Simulation summary

crystal  symmetry  case  theory  remark  result
reactant adduct in the vapor-phase ligand-exchange step RuF5 + Zn(C2H5)2 → Ru(C2H5)F4 + Zn(C2H5)F  -  quartet state  PW6B95-D3(BJ)//ωB97X-D3(BJ)  not checked against measurements; spin-contaminated  ΔH(298 K) relative to separated reactants -190.9 kJ/mol
methylated a-SiO2 representing SiOCH, with surface densities of 2.8 nm⁻² for Si-CH3 and 1.4 nm⁻² for OH  -  reaction O-H* + PH2(tBu) → O-PH(tBu)* + H2 (PH2(tBu) = (tert-butyl)phosphine), supercell area 1.45 nm², p_gas = 10 Pa  transition-state theory on HSE06-D3(BJ)//r2SCAN+rVV10  r2SCAN+rVV10 missed its lab check on sticking probabilities; one patch of a glass that a learned potential made; the slab may have a lower form; with estimated vibrations  log₁₀ of the net reaction rate per surface site (s⁻¹) at 150 °C, side reactions ignored -28.0; log₁₀ of the net reaction rate per surface site (s⁻¹) at 250 °C, side reactions ignored -22.9; log₁₀ of the net reaction rate per surface site (s⁻¹) at 350 °C, side reactions ignored -19.4; log₁₀ of the net reaction rate per surface site (s⁻¹) at 450 °C, side reactions ignored -16.9
gas-phase reaction SnH3(NEtMe) → SnH3(NHMe) + C2H4  -  -  ωB97M-V//PBE0-D3(BJ)  not checked against measurements  reaction enthalpy ΔHr at T = 298 K 78.3 kJ/mol; ΔGr at 298 K and 1 bar 29 kJ/mol; ΔGr at 500 K and 1 bar -5 kJ/mol; ΔGr at 700 K and 1 bar -39 kJ/mol
gas-phase reaction Ti(NMe2)4 + NH3 → Ti(NH2)(NMe2)3 + HNMe2  -  -  transition-state theory on ωB97M(2)//PBE0-D3(BJ)  not checked against measurements; the barrier from the reactants' complex may be much higher  lg(k′/s⁻¹) at 200 °C and 100 Pa coreactant partial pressure, pseudo-first-order -3.7; lg(k′/s⁻¹) at 300 °C and 100 Pa coreactant partial pressure, pseudo-first-order -2.6; lg(k′/s⁻¹) at 400 °C and 100 Pa coreactant partial pressure, pseudo-first-order -1.8
boron-doped wurtzite Ga0.75Sc0.25N (16.7% of cation sites)  -  no applied stress, one SQS realization with cell contents Ga28Sc12B8N48  r2SCAN+rVV10  -  average Bader charge per Ga atom 1.63 e; average Bader charge per B atom 2.21 e; average Bader charge per Sc atom 1.88 e; average Bader charge per N atom -1.79 e
second intermediate in the aqueous cleavage of the Si-O bond of SiF3-OSiF3 (a cluster model of SiO2) by water  -  3 further explicit waters, in pure water, associative path; at this point: adduct  ωB97M-V/SMD//B3LYP-D4  -  Wiberg bond index (WBI) for the Si-O bond to the departing group 0.61; IAO atomic charge at the Si centre 2.02 e; IAO partial charge of the leaving oxygen atom -1.02 e
amorphous ternary oxide containing indium and zinc in a mole ratio of 1 to 2  -  O atom (bonded to 1 In and 2 Zn at 1.90 to 2.04 Å), defect-free, melt-quenched sample 2  r2SCAN  such values missed their lab check; a learned potential made the glass; the sign means little, as η is near 1  C_Q (e²qQ/h) of ¹⁷O 4.78 MHz; quadrupolar asymmetry 0.97
gaseous In(allyl)Me2⁻  -  doublet, rearranged, anion of: (allyl)dimethylindium  ωB97X-D3(BJ)  -  zero-point vibrational energy (ZPVE) 3.757 eV
adsorbed cyclo-CCCH2CH2CH(O)CHCH2CH2 on the (211) surface of iridium  -  -  optB88-vdW//rev-vdW-DF2  the same calculation in rev-vdW-DF2 missed its lab check  E_f [H2O(g)/CH4(g)/H2(g) reference] 5.97 eV
HF/α-Al2O3(0001) adsorption system (5.1 molecules nm⁻², initially clean surface)  -  reaction HF(g) → HF(surface, split or whole), cell area 1.37 nm²  rev-vdW-DF2//r2SCAN+rVV10  not checked against measurements; a rebuilt layer, which a real surface needn't reach  average reaction energy from zero to this coverage -2.16 eV; avg. reaction energy, initial coverage 2.9 nm⁻², final coverage as stated -2.09 eV
dissociation of adsorbed SiHCl2 into SiHCl* and Cl* on Si-terminated t-WSi2(112) (tetragonal)  -  -  r2SCAN+rVV10//rev-vdW-DF2  the same calculation in rev-vdW-DF2 missed its lab check; the surface itself rearranges  reaction barrier measured from the adsorbed reactant 0.62 eV
β-Si3N4  P63/m  B on Si's site next to interstitial H, net spin 1 μB at charge -1 and 0 μB at charge -2, in a metastable form at charge -2  r2SCAN  one charge is never the lowest (negative U); it has rearranged away from the named sites; the pair isn't bound at some charges  mass-weighted atomic displacement between the relaxed -1 and -2 charge states 2.95 amu^½ Å; maximum atomic displacement between charge states -1 and -2 0.85 Å
amorphous In-Ga oxide (In:Ga = 1:5)  -  O atom (bonded to 3 Ga; 3.16 Å from the defect) at interstitial H (charge +1; as a hydroxyl; nearest metals Ga at 2.3 Å, Ga at 2.4 Å, Ga at 2.5 Å, Ga at 2.8 Å and Ga at 3.4 Å)  r2SCAN  such values missed their lab check; a learned potential made the glass; includes a lasting rearrangement of the glass  C_Q (e²qQ/h) of ¹⁷O 5.86 MHz; quadrupolar asymmetry 0.60
4H-silicon carbide  -  oxygen-for-carbon substitution (O_C), most stable geometry for each charge state  DD-r2SCAN  not checked against measurements  (+2/+1) defect level above the top of the valence band 2.17 eV; pressure dependence of the (+2/+1) level above EV, d(ET − EV)/dP 18 meV/GPa; rate of change with pressure of EC − ET for the (+2/+1) level -15 meV/GPa
clean Si(100)-p(2×2) with buckled dimers  -  O atom (bonded to C; 4.2 Å above the adsorbate-free surface's top heavy atom; one of 3 alike) of intact adsorbed Mo(CO)6, areal coverage of 0.85 per square nanometer  PBEsol ΔSCF on r2SCAN+rVV10 geometries  not checked against measurements; at best metastable, as a reacted form is lower; less sure, as electrons probably drifted into a level that the hole pulls down  core-level O 1s binding-energy shift (relative to O bonded to C in gaseous hexacarbonylmolybdenum) -1.25 eV
reaction Cu(dmap)2* + O* → Cu(CH3N(CH3)CH2C(CH3)O)(dmap)* + OH* on Cu(111)  -  dmap: 1-dimethylamino-2-propoxide  harmonic transition-state theory on optB88-vdW//rev-vdW-DF2  the same calculation in rev-vdW-DF2 missed its lab check on barriers  log10 of the site-normalized forward rate constant in s⁻¹ at unit coverages, 200 °C 5.9; log10 of the site-normalized forward rate constant in s⁻¹ at unit coverages, 300 °C 7.2; log10 of the site-normalized forward rate constant in s⁻¹ at unit coverages, 400 °C 8.2; log10 of the reverse rate constant in s⁻¹ at 300 °C, per site at unit coverages 2.0